crystal  system  functional  isotropic ¹³C hyperfine coupling constant [MHz]  axial component b of the carbon-13 hyperfine tensor (A∥ = a + 2b) [MHz]  net unpaired spin inside the atomic Voronoi polyhedron [electrons]  integrated s spin density inside the atomic PAW sphere [electrons]  PAW-sphere p spin population of the atom [electrons]
4H-carborundum  tungsten at an interstitial site (W<sub>i</sub>), 4H polytype, charge +3, spin 1/2, about Cs symmetry, nucleus: C with 4 Si at 1.77 to 1.90 Å, 4.09 Å from the atom with the most spin, mean of 2 alike  HSE06  9.04  1.67  0.013  0.002  0.008